DFT results

PtAgZn$_{2}$ (Fm$\bar{3}$m, no. 225) was studied in AM05, where its DOS near E$_{F}$ (about ±0.2 eV) equals 0.290 states/eV per atom and its Fermi velocity averaged over the Fermi surface equals 11.61 10⁵ m/s.